Computed values

Au4Si [I-42m], (110) surface, 15.9 Å film by DFT (PBEsol) → near-Fermi-level density of states (DOS, window half-width ≈ 0.2 eV) 0.159 states/eV per atom
Hf2VC3 [I4/mmm], (001) face, thickness t = 13.3 Å by DFT (PBEsol) → near-Fermi-level density of states (DOS, window half-width ≈ 0.2 eV) 0.316 states/eV per atom
V2AlC, (11-20) film, about 7 Å thick (on the ordered crystal's own axes), with In for the outermost Al by HISS → near-Fermi-level density of states (DOS, window half-width ≈ 0.2 eV) 0.292 states/eV per atom
TiRu2Ni3Al4, (110)-oriented film, roughly 8 Å in thickness, outermost Al sites occupied by Pt by DFT (r2SCAN) → near-Fermi-level density of states (DOS, window half-width ≈ 0.2 eV) 0.747 states/eV per atom
Ti3TaSn2 [P-3m1], (10-10) face, thickness t = 8.1 Å by EV93 → near-Fermi-level density of states (DOS, window half-width ≈ 0.2 eV) 1.139 states/eV per atom
La3GaO [C2/m] by DFT (LDA) → near-Fermi-level density of states (DOS, window half-width ≈ 0.2 eV) 0.882 states/eV per atom
Fe2Pd6Ag [C2/m], (001) face, thickness t = 7.6 Å by HSE12s → near-Fermi-level density of states (DOS, window half-width ≈ 0.2 eV) 0.273 states/eV per atom, electron spin polarization in an energy window around E_F -17.52 %, maximum local spin moment 3.692 μ_B
Sc4Rh2AuCu [R-3m], (10-10) surface, 6.6 Å film by SOGGA → near-Fermi-level density of states (DOS, window half-width ≈ 0.2 eV) 0.753 states/eV per atom
V4In2CN [P-3m1] by DFT (r2SCAN) → near-Fermi-level density of states (DOS, window half-width ≈ 0.2 eV) 0.692 states/eV per atom, Voigt–Reuss–Hill shear modulus 96.91 GPa, Young's modulus E in the Hill approximation 243.1 GPa, elastic stiffness c11 281.4 GPa, elastic stiffness c12 84.52 GPa, elastic stiffness c13 116.6 GPa
PtNi2, (010) film, about 11 Å thick by HISS (remark: doubtful: the cells may be in different spin or electronic states, so their differences needn't come from the stated change) → near-Fermi-level density of states (DOS, window half-width ≈ 0.2 eV) 0.227 states/eV per atom, electron spin polarization in an energy window around E_F 3.66 %, maximum local spin moment 1.376 μ_B
Ag5Cu4 [Fmm2], (100) surface, 7.8 Å film by DFT (LDA) (remark: doubtful) → near-Fermi-level density of states (DOS, window half-width ≈ 0.2 eV) 0.331 states/eV per atom
MgYNi2Si2 [P-3m1] by r2SCAN+rVV10 → near-Fermi-level density of states (DOS, window half-width ≈ 0.2 eV) 0.476 states/eV per atom